tetragonal Pd₂AuZn (P4/mmm)
functional: r2SCAN
ΔEf: -0.36 eV per atom

orthorhombic BaAg₂Pd (Cmcm)
functional: PET-OMAD-S (machine-learned potential)
ΔEf: -0.23 eV per atom

orthorhombic MgAsP (I2₁2₁2₁), SL with (m, n) = (1, 1)
functional: SG4
ΔEf: -0.28 eV per atom

tetragonal TaTiIr₂Rh₂Zn₂ (P4̄m2), SL with (m, n) = (2, 2)
functional: OFR2
remark: doubtful: it includes the strain energy of another functional's geometry
ΔEf: -0.67 eV per atom

CoFe3PdNi (Pm)
functional: PBEsol
ΔEf: 0.03 eV per atom

orthorhombic InAu₃Sb (Pmmn)
functional: r2SCAN
ΔEf: -0.10 eV per atom

PbMgSnTe3 (P3m1)
functional: PET-OMat-S (machine-learned potential)
ΔEf: -0.50 eV per atom

CrB-type VB (Cmcm)
functional: r2SCAN+rVV10
remark: doubtful: it includes the strain energy of another functional's geometry
ΔEf: -0.93 eV per atom
observed: formation enthalpy = -138.49 kJ/mol (298 K)

orthorhombic RhPt₂Al₂ (Cmmm)
functional: HSE06
remark: doubtful: it includes the strain energy of another functional's geometry
ΔEf: -1.11 eV per atom

cubic Mo₃Cd (Pm3̄n)
functional: LDA
remark: doubtful: it includes the strain energy of another functional's geometry
ΔEf: 0.32 eV per atom

Ba2Sr2Hg3Ga (Pm), 2 + 2 superlattice
functional: HSE06
ΔEf: -0.46 eV per atom

orthorhombic Cu₂TlInSe₄ (P222₁), SL with (m, n) = (2, 2)
functional: PBEsol
ΔEf: -0.30 eV per atom

tetragonal Sr₂Zn₂In₄SnPb (P4mm), SL with (m, n) = (2, 2)
functional: PET-OMat-S (machine-learned potential)
ΔEf: -0.29 eV per atom

trigonal Hf₄Os₂Al₃In₃ (P3̄m1), SL with (m, n) = (2, 2)
functional: r2SCAN
ΔEf: -0.32 eV per atom

rhombohedral Cu₂CrSbTe₄ (R3̄m), SL with (m, n) = (1, 1)
functional: PBEsol
ΔEf: 0.18 eV per atom

ZrSnS2TeSe (Pm), 1 + 1 superlattice
functional: HSE06+D3(BJ)
remark: doubtful: it includes the strain energy of another functional's geometry
ΔEf: -0.94 eV per atom

trigonal K₆OSe₂ (P3̄m1)
functional: PBEsol
ΔEf: -1.07 eV per atom

trigonal Sc₃Cu₂ (P3̄m1)
functional: r2SCAN
ΔEf: -0.12 eV per atom

trigonal Cs₂BiSbS₄ (P3m1), SL with (m, n) = (3, 3)
functional: r2SCAN+rVV10
remark: doubtful: it includes the strain energy of another functional's geometry
ΔEf: -0.89 eV per atom

tetrataenite (NiFe)
functional: PBEsol
ΔEf: -0.06 eV per atom

orthorhombic InBAl₄P₂Sb₄ (Pmm2), SL with (m, n) = (1, 1)
functional: PBEsol
ΔEf: -0.01 eV per atom

HfTiRhAu3 (P4mm), 1 + 1 superlattice
functional: PET-OMat-S (machine-learned potential)
ΔEf: -0.62 eV per atom

orthorhombic Rh₁₀SnPb (Cmmm), SL with (m, n) = (2, 2)
functional: BEEF-vdW
remark: doubtful: it includes the strain energy of another functional's geometry
ΔEf: -0.03 eV per atom

monoclinic AuSF (C2/m)
functional: rVV10
ΔEf: -0.54 eV per atom